First-principles data

r2SCAN meta-GGA predicts that a (110) slab of Al8YLa7O24 (Pm-3m, No. 221) (remark: perhaps lowered by a distortion) has an E_surf of 1.99 J/m2.
r2SCAN meta-GGA gives VNbO5 (P2_12_12_1, No. 19) (ISPIN = 1) an average volume per atom of 16.3 Å³/atom.
r2SCAN meta-GGA gives CuIr2B (P6_3/mmc, No. 194) a formation energy from the elements of -0.14 eV per atom.
r2SCAN+rVV10 predicts that a (0001) slab of Zr5N6F2 (R-3m, No. 166) has an E_surf of 0.48 J/m2.
r2SCAN meta-GGA predicts that a (301) slab of AlGaK2Se4 (I-42m, No. 121) has an E_surf of 0.31 J/m2.
DFT (PBEsol) predicts that ZnUO4 (R-3m) has an average volume per atom of 11.4 Å³/atom.
r2SCAN meta-GGA predicts that Cd4Te3Se (P6_3mc, No. 186) has a formation energy from the elements of -0.61 eV per atom.
HSE06 hybrid DFT predicts that Ti(CO3)2 (titanium(IV) carbonate) (Pa-3, No. 205) has a computed minimum direct energy gap of 3.84 eV.
r2SCAN+U predicts that Mn2In2O7 (Fd-3m) has a ρ_calc of 6.50 g/cm^3 and an energy relative to competing phases of -26 meV atom⁻¹.
HSE06 hybrid DFT predicts that orthorhombic barium chloride has a computed band gap of 6.29 eV.
r2SCAN+rVV10 gives Hf2CsGe2S2 (I4/mmm, No. 139) a formation energy from the elements of -1.07 eV per atom.
r2SCAN meta-GGA gives SnTaHfSc3B8Sb (P3m1, No. 156) a magnetization M of 0.00 μ_B/atom.
r2SCAN meta-GGA gives Nb2Ca4O9 (P-3c1, No. 165) (ISPIN = 1) a formation energy from the elements of -3.23 eV per atom.
r2SCAN meta-GGA gives Y2AlSi (Amm2) a mean E_vac for a set of vacancies of 2.28 eV.
r2SCAN meta-GGA gives PuLuO4 (Fddd, No. 70) a formation energy from the elements of -3.46 eV per atom.
r2SCAN meta-GGA predicts that InZn3HgLiS6 (C2, No. 5) has an average volume per atom of 21.5 Å³/atom.